Calculated properties

| compound | system | method | remark | result |
|---|---|---|---|---|
| O vacancy holding one H in amorphous In-Sn oxide (In:Sn = 5:1) | mean across sites, E_F at CBM, reservoirs ½O2 and ½H2 | HSE06 (relaxed in HSE06) | a learned potential made the glass; not checked against measurements; some of its traps are shallow in r2SCAN, and may ionise in a larger cell; at some sites another trap is over 1 eV lower | charged-state formation energy (q = -1) 5.02 eV |
| CH3CHOH adsorbed on Ru(0001) precovered with 1.3 dmbd per nm² | 1.59 nm² cell, dmbd: 2,3-dimethylbutadiene | optB88-vdW//rev-vdW-DF2 | the same calculation in rev-vdW-DF2 missed its lab check on clean surfaces | formation energy relative to CH4(g), H2O(g) and H2(g) 1.31 eV |
| Si-site vacancy close to the interface of a HfO2/SiO2 bilayer on Si(110) | 2.8 Å into the Si from interface 1 (upper Si(110) face against SiO2), 4 Si-bonded site, E_F at VBM(Si), Si reservoir | HISS | one site in one model; includes a wider rearrangement of the stack; not converged with the cell's size; not checked against measurements | ΔH_f (q = +2) 2.69 eV |
| Ir(CO)_ad on the IrAl(110) facet terminated by both Al and Ir and already bearing Al(CH3) at a surface density of 6.8 nm⁻² | supercell area of 1.02 nm² | r2SCAN+rVV10//rev-vdW-DF2 | the same calculation in rev-vdW-DF2 missed its lab check on clean surfaces | formation energy referenced to solid Ir and gas-phase CH4, H2O and H2 -0.09 eV; coverage-induced change in adsorption energy from the clean surface (positive if weaker) -2.42 eV |
| CH3CCHCCH3 adsorbed on the Al-terminated Ni2Al3(10-11) surface | - | RPBE//rev-vdW-DF2 | the same calculation in rev-vdW-DF2 missed its lab check | formation energy referenced to gas-phase CH4 and H2 5.23 eV |
| interstitial O near the interface of SiO2 on Si0.5Ge0.5(001) strained to Si | 0.1 Å into the Si0.5Ge0.5 from interface 1, bonded to 2 Si at charge 0, bonded to 2 Si at charge -2, Fermi level at the VBM of Si0.5Ge0.5, against O2 molecules | HSE06 hybrid DFT | one site in one model; not checked against measurements | ΔH_f (q = 0) -3.88 eV |
| H(ads) on Mo(321) predosed with B to 16.2 atoms per nm² | supercell area of 1.11 nm² | RPBE//rev-vdW-DF2 | the same calculation in rev-vdW-DF2 missed its lab check on clean surfaces; the search may have missed a lower arrangement of the layer | formation energy referenced to gas-phase H2 -0.48 eV; coverage-induced change in adsorption energy from the clean surface (positive if weaker) 0.21 eV |
| SiHCl2 adsorbed on Si-terminated tetragonal MoSi2(112) precovered with 6.5 Br per nm² | 1.24 nm² cell | rev-vdW-DF2 | this method missed its lab check on clean surfaces; the surface itself rearranges; the layer rearranges into a higher form than its reference, and a lower one may exist; the layer has a lower arrangement that the search missed | formation energy relative to HCl(g), SiH4(g) and H2(g) -1.73 eV |
| an O vacancy near the interface of amorphous Al2O3 on ZnO(11-20) | 5.3 Å into the amorphous Al2O3 from interface 2, at a site bonded to 3 Al, Fermi level at the VBM of ZnO, against O2 molecules | HSE06 hybrid DFT | one site in one model; a nearby site is lower; a lower state of another sort isn't counted; not converged with the cell's size; a lower structure may be missing; not checked against measurements | ΔH_f (q = +2) -0.97 eV |
| CH2CHCO/Ni(111) adsorption system | - | r2SCAN+rVV10//rev-vdW-DF2 | the same calculation in rev-vdW-DF2 missed its lab check | formation energy relative to CH4(g), H2O(g) and H2(g) 3.58 eV |
| SiCH3 adsorbate on the Si termination of HfSi(210) (axis convention b < c < a) | - | optB88-vdW//rev-vdW-DF2 | the same calculation in rev-vdW-DF2 missed its lab check | formation energy relative to CH4(g), SiH4(g) and H2(g) 0.35 eV |
| SiHCl2 on Si-terminated PtSi(011) (cell axes b < a < c) pre-covered with 15.8 Si/nm² | supercell area of 1.58 nm² | r2SCAN+rVV10//rev-vdW-DF2 | the same calculation in rev-vdW-DF2 missed its lab check on clean surfaces; the surface itself rearranges; the layer rearranges into a higher form than its reference, and a lower one may exist; the search may have missed a lower arrangement of the layer | formation energy relative to HCl(g), SiH4(g) and H2(g) -2.40 eV; coverage-induced change in adsorption energy from the clean surface (positive if weaker) 0.45 eV |
| SiH3SiH2SiH2 on the Si/Ti-terminated (0001) surface of Ti5Si3 | - | rev-vdW-DF2 | this method missed its lab check; the program warned about an electronic state; an adsorbate has partly split; some starts fell apart, so it may be short-lived | formation energy referenced to gas-phase SiH4 and H2 -3.10 eV |
| Al(MeCp)Cl adsorbed on Al-terminated D023-ZrAl3(110) | - | rev-vdW-DF2 | this method missed its lab check | formation energy referenced to solid Al and gas-phase CH4, HCl and H2 3.53 eV |
| CH adsorbed on Ir(111) precovered with 5.8 N per nm² | 1.03 nm² cell | optB88-vdW//rev-vdW-DF2 | the same calculation in rev-vdW-DF2 missed its lab check on clean surfaces | formation energy referenced to gas-phase CH4 and H2 1.21 eV; coverage-induced change in adsorption energy from the clean surface (positive if weaker) 0.73 eV |
| BH2* on hfac-precovered Rh(211) (1.7 hfac/nm²) | 1.78 nm² cell, hfac: hexafluoroacetylacetonate | optB88-vdW//rev-vdW-DF2 | the same calculation in rev-vdW-DF2 missed its lab check on clean surfaces; the layer has a lower arrangement that the search missed; the search may have missed a lower arrangement of the layer | formation energy referenced to gas-phase BH3 and H2 -2.26 eV |
| vacant O site near the interface of orthorhombic-phase HfO2(100) on amorphous Al2O3 | 1.3 Å into the amorphous Al2O3 from interface 1, at a site bonded to 3 Al, Fermi level at the VBM of orthorhombic HfO2, against O2 molecules | HISS | one site in one model; includes a wider rearrangement of the stack; not converged with the cell's size; a lower structure may be missing; not checked against measurements | ΔH_f (q = +2) -2.32 eV |
| C2 adsorbed on Al/Cu-terminated θ-CuAl2(101) | - | RPBE//rev-vdW-DF2 | the same calculation in rev-vdW-DF2 missed its lab check; the surface itself rearranges | formation energy referenced to gas-phase CH4 and H2 4.92 eV |
| interstitial F near the interface of amorphous HfO2 on amorphous InGaZn4O7 | 3.3 Å into the amorphous InGaZn4O7 from interface 1, bonded to 1 In + 1 Zn at charge -1, Fermi level at the VBM of amorphous InGaZn4O7, against F2 molecules | r2SCAN meta-GGA | one site in one model; includes a wider rearrangement of the stack; not converged with the cell's size; not checked against measurements | ΔH_f (q = -1) -1.20 eV |
| TaF adsorbed on the Al-terminated Al3Ta(110) surface pre-covered by 9.3 C nm⁻² | supercell area of 1.4 nm² | rev-vdW-DF2 | this method missed its lab check on clean surfaces; the surface itself rearranges; the layer rearranges into a lower form than its reference; an adsorbed state may be short-lived; the layer has a lower arrangement that the search missed; the search may have missed a lower arrangement of the layer; may include a further rebuilding of the surface | formation energy relative to Ta(s), HF(g) and H2(g) -2.35 eV; coverage-induced change in adsorption energy from the clean surface (positive if weaker) -2.22 eV |
| silicon monovacancy near the interface of Si2N2O with the (001) face of silicon | 2.1 Å past interface 2 into silicon, position bonded to 4 Si, electron chemical potential at the Si VBM, atomic chemical potential from Si | HSE06 hybrid DFT | one site in one model; not checked against measurements | ΔH_f (q = +2) 1.86 eV; ΔH_f (q = +1) 1.66 eV; ΔH_f (q = 0) 1.84 eV; ΔH_f (q = -1) 2.98 eV |
| H interstitial in the interfacial region of HfO2 on In-terminated (001) InAs | 7.1 Å into the InAs from interface 2, the lower cation-terminated (001) face of InAs against HfO2, bonded to 1 As at charge +1, bonded to 1 In at charge -1, Fermi level at the VBM of InAs, against H2 molecules | r2SCAN meta-GGA | one site in one model; not checked against measurements | ΔH_f (q = 0) 1.71 eV |
| Cu(cyclo[CH2CH2CHCHCH2CHCHCH])(hfac) adsorbed on Al/Cu-terminated η2-CuAl(001) (axes b < c < a) | hfac: hexafluoroacetylacetonate | optB88-vdW//rev-vdW-DF2 | the same calculation in rev-vdW-DF2 missed its lab check; close to its periodic image, so may depend on the cell's size | formation energy with Cu(s), CH4(g), H2O(g), HF(g) and H2(g) as reference species 13.79 eV |
| O vacancy defect near the Si(001)–nitrided SiO2 interface | 1.1 Å into the amorphous SiO2 from interface 1, site bonded to 2 Si, E_F at the VBM of Si, vs. O2 molecules | r2SCAN meta-GGA | one site in one model; not checked against measurements | ΔH_f (q = +2) 8.67 eV; ΔH_f (q = +1) 8.09 eV; ΔH_f (q = 0) 5.49 eV |